First-principles data

| Crystal | Space group | experiment | Method | Result |
|---|---|---|---|---|
| ordered TlI0.5Br0.5 | R-3m, no. 166 | - | DD-RSH-CAM with spin-orbit coupling | calculated energy band gap 2.8 eV |
| ordered Na0.5Li0.5Cl | P4/nmm, no. 129 | - | r2SCAN0 | calculated energy band gap 7.3 eV |
| K2TcBr6 | Fm-3m, no. 225 | - | r2SCAN+rVV10 | magnetic moment 0.0 Bohr magnetons per atom |
| PdGa2Br8 | C2/m, no. 12 | - | r2SCAN+rVV10 | magnetic moment 0.0 Bohr magnetons per atom |
| lanthanum oxyfluoride | P42/mmc, no. 131 | - | r²SCAN | calculated energy band gap 4.8 eV |
| BaPdZnP2 | I-4m2, no. 119 | - | r²SCAN | modulus of rigidity (G) 26.8 GPa; modulus of elasticity in tension 70.9 GPa |
| chalcopyrite BeSiAs2 | I-42d, no. 122 | - | HSE06 | calculated direct band gap 1.65 eV; mass per unit volume 4.11 g/cm3; energy above the convex hull of competing phases -111 meV atom⁻¹ |
| Li2BeCl4 | I-4 | Li2BeCl4 (phase not stated): formation enthalpy = -1320 kJ/mol (298 K) | r2SCANh | formation energy per atom -1.9 eV atom⁻¹ |
| Ca2EuPt3P3 | P-62m, no. 189 | - | PBE | largest atomic magnetic moment 6.61 μB; J_s 0.42 T; abs(P(E_F)) 36 %; energy of the lowest non-ferromagnetic order relative to the ferromagnetic state 4 meV per magnetic atom |
| TlAl3Se5 | R3m, no. 160 | - | HSEsol | magnetic moment 0.0 Bohr magnetons per atom |
| BaNiC2 | Amm2, no. 38 | - | HSE06 | calculated energy band gap 0.9 eV |
| Na2CaCdSb2 | Pmc21, no. 26 | - | r2SCAN+rVV10 | average volume per atom 27 A^3/atom |